Calculated properties

At the DFT (PBEsol) level, the band of the symmetric C-H stretch of CH2 bonded to C and N (2 modes per cell) at the reacting site after the step O-H* + SiMe3(NEt2) → O-SiMe2(NEt2)* + CH4 on amorphous SiO2 with 4.1 OH per nm² (1.5 nm² cell) (remark: not checked against measurements; one small patch, and a learned potential made the glass; the product may have lower forms) shows an out-of-plane IR intensity per cell of 11 km/mol.
At the rev-vdW-DF2 level, the band of the symmetric C-H stretch of CH3 bonded to C (one mode per cell) at the reacting site after the step Si-H* + Ru(EtCp)(dmpd) → Si-Ru(EtCp)* + Hdmpd (dmpd = 2,4-dimethylpentadienyl) on H-terminated Si(100)-(2×1) (one H per dimer atom) (1.2 nm² supercell) (remark: not checked against measurements; the product may have lower forms) shows an out-of-plane IR intensity per cell of 1.6 km/mol.